Simulation summary

Crystal, Space group, System, Functional, Electron affinity (EA) [eV]
(010)-oriented Hg2ZnS3 surface, "Cmc21, #36", 3.5 Å thick, rMS-RPBEl, 3.9
(010)-oriented In2GaP2Sb surface, "Cm, #8", 8.4 Å thick, PBEsol, 3.9